Calculated properties

Compound	System	Functional	Remark	Result
gas-phase reaction AuCl(PEt3) → AuCl + PEt3	-	a collision-limit estimate on ωB97M(2)//PBE0-D3(BJ)	not checked against measurements	upper-bound log10 k(p→∞) at 200 °C, with k in s⁻¹ -15.8; upper-bound log10 k(p→∞) at 300 °C, with k in s⁻¹ -9.8; upper-bound log10 k(p→∞) at 400 °C, with k in s⁻¹ -5.6
the gas-phase reaction Sn(hmds)2 → Sn(hmds) + hmds	hmds: bis(trimethylsilyl)amido	a collision-limit estimate on r²SCAN-D4//PBE0-D3(BJ)	not checked against measurements	upper-bound log10 k(p→∞) at 200 °C, with k in s⁻¹ -11.0; upper-bound log10 k(p→∞) at 300 °C, with k in s⁻¹ -5.1; upper-bound log10 k(p→∞) at 400 °C, with k in s⁻¹ -1.0
gas-phase reaction Ti(OMe)4(NH2Me) → Ti(OMe)4 + MeNH2	-	a collision-limit estimate on r²SCAN-D4//PBE0-D3(BJ)	not checked against measurements	upper-bound log10 k(p→∞) at 200 °C, with k in s⁻¹ 12.6
gas-phase reaction [GaH2(OH)]2 → 2 GaH2(OH)	-	a collision-limit estimate on CCSD(T)//PBE0-D3(BJ)	not checked against measurements	upper-bound log10 k(p→∞) at 200 °C, with k in s⁻¹ -1.0; upper-bound log10 k(p→∞) at 300 °C, with k in s⁻¹ 2.4; upper-bound log10 k(p→∞) at 400 °C, with k in s⁻¹ 4.8